DFT results

- SnGeSe₂ (P2₁/c): rMS-RPBEl calculated band-gap energy 0.9 eV
- HfSn₃S₅Te₃ (P3m1): mBEEF calculated band-gap energy 0.0 eV
- TiTa2Mo5 (I4/mmm), +0.8% uniaxial strain along [110]: r²SCAN calculated band-gap energy 0.0 eV
- CsBiSSe (R3m), +0.8% isotropic strain within the (0001) plane: GGA-PBEsol calculated band-gap energy 1.1 eV